Formula  Case  Method  Remark  Result
α-cristobalite SiO2(101) with 4.9 single silanols per nm²  C atom (in a molecule with no bond to the surface; bonded to 2 H, C and Ru) of intact adsorbed RuCpEt(CO)2, coverage 0.61 per nm²  r²SCAN+rVV10  -  C–H bond length 1.09 angstrom; C–C bond length 1.52 angstrom; C–Ru bond length 2.17 angstrom; vertical offset Δz from the highest non-H atom of the pre-adsorption surface 4.6 angstrom
bare, unpassivated amorphous InGaZnO4  C atom (in a molecule with no bond to the surface; bonded to 3 H and Si; C-Si 1.86 Å; one of 3 alike) of intact adsorbed SiMe4, areal coverage of 0.86 per square nanometer  r²SCAN+rVV10  one small patch, and a learned potential made the glass  C–H bond length 1.09 angstrom; vertical offset Δz from the highest non-H atom of the pre-adsorption surface 3.6 angstrom
bare (0001) β-Si3N4  C atom (bonded to H and 2 C) of intact adsorbed Pt(MeCp)Me3, areal coverage of 0.67 per square nanometer  r²SCAN+rVV10  the surface is metastable, as it has a lower form; partly dissociated, with a bond stretched by over 18%; at best metastable, as a reacted form is lower  C–H bond length 1.08 angstrom; shortest C-C bond distance 1.36 angstrom; C-C bond length (max) 1.49 angstrom; vertical offset Δz from the highest non-H atom of the pre-adsorption surface 2.5 angstrom
hydroxylated monoclinic HfO2(-111) surface (2.3 terminal OH/nm², 2.3 bridging OH/nm²)  C atom (bonded to 3 H and C; one of 3 alike) of intact adsorbed tBuOH, areal coverage of 0.76 per square nanometer  r²SCAN+rVV10  -  C–H bond length 1.09 angstrom; C–C bond length 1.53 angstrom; vertical offset Δz from the highest non-H atom of the pre-adsorption surface 1.8 angstrom
diamond (111) capped by a monolayer of H, one on each top C  C atom (in C2H5Zn; bonded to 3 H and C) of the adsorbed product of the step C-H* + ZnEt2 → C-ZnEt* + C2H6, areal coverage of 1.14 per square nanometer  r²SCAN+rVV10  the product may have lower forms  C–H bond length 1.09 angstrom; C–C bond length 1.53 angstrom; vertical offset Δz from the highest non-H atom of the pre-adsorption surface 4.3 angstrom
amorphous Al2O3 with a surface OH density of 7.2 nm⁻²  C atom (bonded to 3 H and C; one of 8 alike) of intact adsorbed Hf(NEt2)4, areal coverage of 0.45 per square nanometer  r²SCAN+rVV10  one small patch, and a learned potential made the glass; the surface is metastable, as it has a lower form; at best metastable, as a reacted form is lower  C–H bond length 1.09 angstrom; C–C bond length 1.52 angstrom; vertical offset Δz from the highest non-H atom of the pre-adsorption surface 1.8 angstrom
TiN(111) with a complete NH monolayer at the would-be N positions  C atom (in C2H6In; bonded to 3 H and In; one of 2 alike) of the adsorbed product of the step N-H* + InMe3 → N-InMe2* + CH4, areal coverage of 1.08 per square nanometer  r²SCAN+rVV10  an idealized termination; the product may have lower forms  C–H bond length 1.09 angstrom; C–In bond length 2.19 angstrom; vertical offset Δz from the highest non-H atom of the pre-adsorption surface 3.0 angstrom
(010) β-Ga2O3 hydroxylated to 5.8 bridging and 5.8 terminal OH/nm²  C atom (in CHO2; bonded to H and 2 O) of the adsorbed product of the step OH* + HCOOH → O2CH* + H2O, areal coverage of 0.73 per square nanometer  r²SCAN+rVV10  the product may have lower forms  C–H bond length 1.10 angstrom; shortest C–O bond length 1.25 angstrom; longest C–O bond length 1.27 angstrom; vertical offset Δz from the highest non-H atom of the pre-adsorption surface 0.5 angstrom
bare Cu(111)  C atom (bonded to 2 H and C, and to 3 Cu of the surface) of intact adsorbed C2H5, coverage 1.14 per nm²  r²SCAN+rVV10  -  C–H bond length 1.11 angstrom; C–C bond length 1.54 angstrom; length of the shortest bond from carbon to surface copper 2.19 angstrom; maximum C–Cu bond distance to the substrate 2.29 angstrom; vertical offset Δz from the highest non-H atom of the pre-adsorption surface 1.8 angstrom
uncovered (0001) face of ruthenium  C atom (bonded to H and 2 C, and to 2 Ru of the surface) of intact adsorbed ZrCp(NMe2)3, areal coverage of 0.99 per square nanometer  r²SCAN+rVV10  partly dissociated, with a bond stretched by over 18%  C–H bond length 1.08 angstrom; shortest C-C bond distance 1.45 angstrom; C-C bond length (max) 1.46 angstrom; length of the shortest bond from carbon to surface ruthenium 2.43 angstrom; maximum C–Ru bond distance to the substrate 2.52 angstrom; vertical offset Δz from the highest non-H atom of the pre-adsorption surface 2.1 angstrom